At the ωB97X-D3(BJ) level, gaseous ReF2⁻ (quintet, anion of: rhenium difluoride) shows a centre-to-ligand Re–F distance of 1.970 Å and a fluorine–rhenium–fluorine angle of 180 °.

At the ωB97X-D3(BJ) level, the transition state of the gas-phase abstraction ReF6 + H → ReF5 + HF (triplet path) shows a r_Re–F (breaking bond) of 1.88 Å, a Mayer bond order (MBO) of the Re–F bond being broken of 0.89, a H···F separation in the nascent bond of 1.66 Å and a forming-bond H-F Mayer BO of 0.09.

According to ωB97X-D3(BJ), gaseous ReF (name: rhenium monofluoride) (remark: a ground state's spin is unsure) has a distance between the rhenium and fluorine atoms of 1.845 Å.

According to ωB97X-D3(BJ), the pre-reactive complex of the abstraction ReF₆ + SiH₃ → ReF₅ + SiH₃F in the gas phase (triplet) has a Re–F separation for the bond that undergoes scission in the reaction of 1.85 Å, a Mayer bond order for the rhenium–fluorine bond that undergoes cleavage in the reaction of 1.02, a distance between the Si and F atoms that become bonded in the reaction of 3.48 Å and a Si-F MBO (bond formed on reaction) of 0.00.